According to rev-vdW-DF2, cyclo[CCCH2CHCHCHCH2CH] adsorbed on Rh(211) has a Bader charge on the adsorbate (net) of -0.39 e, a work-function difference between the surface with and without the adsorbate, one adsorbate per 1.07 nm² of -0.84 eV and a maximum harmonic vibrational wavenumber of the adsorbate of 3027 cm-1. At the PBEsol level, the band of the rock of CH2 bonded to C and Si (mixed with the rock of CH2 bonded to two C; one mode per cell) at the reacting site after the step Si-H* + Si(nPr)Cl3 → Si-Si(nPr)Cl2* + HCl on Si(100)-(2×1) with the dangling bond of each dimer atom saturated by H (1.2 nm² surface cell) (remark: not checked against measurements; the product may have lower forms) shows a surface-normal component of the infrared intensity per cell of 15 km/mol. At the HSE06 + Boltzmann transport with a constant mean free path level, orthorhombic LuIrSi (#62) (relaxed using the r2SCAN functional, b the shortest axis and c the longest) (remark: the same calculation in r2SCAN missed its lab check; the mean Hall coefficient's sign depends on the scattering that is assumed) shows a low-field Hall coefficient R0 for H ∥ a at T = 295 K of 5.55 ×10⁻¹⁰ m³/C, an ordinary Hall coefficient R0 at 295 K in a weak field parallel to b (negative for electron-like carriers) of -2.25 ×10⁻¹⁰ m³/C, a low-field ordinary Hall coeff. (295 K, B ∥ c, n-type negative) of -18.0 ×10⁻¹⁰ m³/C and an ordinary Hall coefficient R0 in the weak-field limit at 295 K, averaged over directions (negative for electron-like carriers) of -4.91 ×10⁻¹⁰ m³/C. According to HSE06, F on O's site in amorphous In-Zn oxide (In:Zn = 1:2) (at an O site originally bonded to Zn at 1.93 Å, Zn at 2.07 Å, Zn at 2.07 Å, Zn at 2.15 Å, Zn at 2.16 Å) (remark: a learned potential made the glass; not checked against measurements; one site in one model) has an incorporation energy of ½F2 into the O vacancy (initial charge 0, final charge +1, Fermi energy at the CBM, negative if exothermic) of -4.39 eV and an incorporation energy of ½F2 into the O vacancy (initial charge +2, final charge +1, Fermi energy at the CBM, negative if exothermic) of -2.96 eV. At the LC-ωPBE-D3(BJ)/SMD//B3LYP-D4 level, the cleavage of the Nb–O bond by aqueous OH⁻ in the NbO(OH)2-ONbO(OH)2 cluster model of Nb2O5 (3 additional explicit water molecules, 1 M etchant, hydrolysis) (remark: this method missed its lab check; the change with temperature is unreliable; the metal has fewer neighbors than in many solids, so may react far more easily than its film; the metal may hold too few waters; ωB97M-V's barriers on metals are below measured ones; forms with a further bridge, which can be much lower, were left out) shows a log10 of the reaction rate per bond in 1/s from the Eyring equation at 80 °C with 1 M etchant of 3.7. According to ωB97M-V//r²SCAN+rVV10, SiMe2Cl2 adsorbed on β-Si3N4(0001) with 6.0 NH2 and 6.0 NH per nm² (undissociated, 0.67 molecules/nm²) (remark: not checked against measurements) has a binding energy to the surface (negative if bound) of -0.47 eV. According to r²SCAN+rVV10, a C atom (in C11H13Hf; bonded to 2 C and Hf, and to 2 Mo of the surface) of reacted HfCp2Me2 (split into C11H13Hf (on Mo) and CH3 (on Mo)) on clean Mo(110) (at a coverage of 0.89/nm²) (remark: other products may be lower) has a min. C-C bond distance of 1.44 Å, a d_max(C–C) of 1.45 Å, a d(C–Hf) of 2.50 Å, a shortest C–Mo bond length to the surface of 2.29 Å, a maximum bond length r_max(C–Mo_surf) of 2.34 Å and a z coordinate relative to the highest non-hydrogen atom of the slab without adsorbate of 2.0 Å. At the ωB97M-V//ωB97X-D3(BJ) level, the gas-phase dissociation GaCl3(PMe3) → GaCl2(PMe3) + Cl (remark: not checked against measurements) shows a 0 K bond dissociation energy of 4.48 eV.